Crystal; Symmetry; Method; Result
NiTi₁₁O₂₄; C2/m, No. 12; r2SCAN; "shear modulus 65 GPa; elastic modulus (E) 176 GPa"
PdV₂O₆; C2/c, No. 15; r2SCAN+U+rVV10; "shear modulus 21 GPa; elastic modulus (E) 56 GPa"
Ga₄As₂O₉; Pmc2₁, No. 26; r2SCAN; "shear modulus 60 GPa; elastic modulus (E) 154 GPa"
BiGa2O3F3; P31m; r2SCAN+rVV10; "shear modulus 44 GPa; elastic modulus (E) 112 GPa"
ThTc; Cmcm, No. 63; r2SCAN; "shear modulus 13 GPa; elastic modulus (E) 38 GPa"
GaPHF; P-3m1; r2SCAN+rVV10; "shear modulus 15 GPa; elastic modulus (E) 37 GPa"
Ru4TeSe7; P21; r2SCAN+rVV10; "shear modulus 101 GPa; elastic modulus (E) 247 GPa"
Ba₈Nb₇O₂₄; P3m1, No. 156; r2SCAN; shear modulus 58 GPa
YHg₂; P6/mmm, No. 191; r2SCAN; "shear modulus 34 GPa; elastic modulus (E) 89 GPa"
ordered Sr₀.₂₅Ca₀.₇₅Mn₂O₄; P1, No. 1; r2SCAN+U; "shear modulus 79 GPa; elastic modulus (E) 200 GPa"
Ba₄O(O₂)₃; C2/m, No. 12; r2SCAN; "shear modulus 38 GPa; elastic modulus (E) 96 GPa"
TiV4Ge3; I4/mcm; r2SCAN; "shear modulus 87 GPa; elastic modulus (E) 211 GPa"
LiMgMnIn₁₃GaAs₁₆; C2, No. 5; r2SCAN+rVV10; "shear modulus 26 GPa; elastic modulus (E) 67 GPa"
CsTlLa₂Th₂Ti₂O₁₂; P4mm, No. 99; r2SCAN; "shear modulus 38 GPa; elastic modulus (E) 97 GPa"
Ca2YB2N4Cl; P-3m1; r2SCAN; "shear modulus 30 GPa; elastic modulus (E) 79 GPa"
BaCuScS₃; Cmcm, No. 63; r2SCAN; "shear modulus 39 GPa; elastic modulus (E) 98 GPa"